## the reaction Rh(Me-amd)(CO)2* → Rh(Me-amd)(CO)* + CO* on Rh(111) precovered with 23.5 B per nm², 1.57 nm² cell, Me-amd: N,N'-dimethylacetamidinate
RPBE//rev-vdW-DF2 results
remark: the layer has a lower arrangement that the search missed; the surface itself rearranges; the search may have missed a lower arrangement of the layer
energy of the transition state relative to the gas-phase reactant: 1.06 eV
energy of the transition state less that on the clean surface, both relative to the gas: 1.64 eV

## (CH₃)₂NNH₂* → N(CH₃)₂* + NH₂* on Ru(0001) precovered with 5.9 Cl atoms/nm², 1.02 nm² cell
optB88-vdW//rev-vdW-DF2 results
remark: the same calculation in rev-vdW-DF2 missed its lab check on clean surfaces' barriers; any barrier to entering the layer is left out
energy of the transition state relative to the gas-phase reactant: -0.97 eV

## reaction MoCp(CO)2(NO)* → Mo(cyclo[CCHCHCHCH])(CO)2(NO)* + H* on Mo(321) precovered with 1.8 (Cp) per nm², 1.67 nm² cell
r2SCAN+rVV10//rev-vdW-DF2 results
remark: the same calculation in rev-vdW-DF2 missed its lab check on clean surfaces' barriers
energy of the transition state relative to the gas-phase reactant: -5.34 eV
energy of the transition state less that on the clean surface, both relative to the gas: 0.41 eV